trigonal Ni$_2$Cu$_7$ (P$\bar{3}$1m) | DFT (PBEsol) (remark: without LO-TO splitting) | highest optical phonon frequency at Γ 255 1/cm
trigonal LaAlWO$_6$ (P312) | PET-OMat-S (machine-learned potential) (remark: without LO-TO splitting) | highest optical phonon frequency at Γ 778 1/cm
orthorhombic Ir$_5$RhAl$_6$ (Cmmm) | DFT (PBEsol) (remark: without LO-TO splitting) | highest optical phonon frequency at Γ 437 1/cm
orthorhombic TiNb$_2$Si$_6$ (C222) | DFT (PBEsol) (remark: without LO-TO splitting) | highest optical phonon frequency at Γ 407 1/cm
tetragonal NiAg$_8$ (I4/mmm) | PET-OMat-S (machine-learned potential) (remark: without LO-TO splitting) | highest optical phonon frequency at Γ 158 1/cm
Mn2Fe2Co (Fmmm) | MEAM (force field) (remark: without LO-TO splitting) | highest optical phonon frequency at Γ 260 1/cm
tetragonal MgZr$_3$Ti$_2$ (P4/mmm) | EAM (force field) (remark: without LO-TO splitting) | highest optical phonon frequency at Γ 287 1/cm
monoclinic Ba$_4$TeI$_4$ (C2/m) | r2SCAN meta-GGA (remark: without LO-TO splitting) | highest optical phonon frequency at Γ 126 1/cm
tetragonal Cu$_2$MnSiS$_4$ (I$\bar{4}$2m) | r2SCAN meta-GGA (remark: without LO-TO splitting) | highest optical phonon frequency at Γ 497 1/cm
tetragonal ScRuIn (I4mm) | DFT (PBEsol) (remark: without LO-TO splitting) | highest optical phonon frequency at Γ 280 1/cm
rhombohedral CoCu$_6$ (R$\bar{3}$m) | PET-OMat-S (machine-learned potential) (remark: without LO-TO splitting) | highest optical phonon frequency at Γ 260 1/cm
Ti2WMoC4 (R3m) | DFT (PBEsol) (remark: without LO-TO splitting) | highest optical phonon frequency at Γ 713 1/cm